Calculated properties

According to r2SCAN, the Σ75 (7-51)[11-2] symmetric tilt grain boundary in fcc Rh has a shortest Rh-Rh contact of 2.47 angstrom.